## HgMgZn₂SeTe₃ (Pm)
MACE-MPA-0 (machine-learned potential) results
shear modulus (Hill average): 16.52 GPa
Young's modulus (Hill average): 43.54 GPa
highest zone-centre vibration of the computed cell: 257.1 cm⁻¹
energy of mixing from HgZn3SeTe3 and HgMg3SeTe3 in the Amm2 structure: 16.55 meV/atom
Poisson's ratio (Hill average): 0.318
longitudinal speed of sound in a polycrystal: 3.365 km/s